DFT results

DFT (r2SCAN) gives the potassium nickel phosphide KNi2P2 [No. 12] a states at the Fermi level of 0.28 per eV per atom. r²SCAN+rVV10 predicts that the barium silver bismuth antimonide BaAg2BiSb [No. 129] has a states at the Fermi level of 0.29 per eV per atom.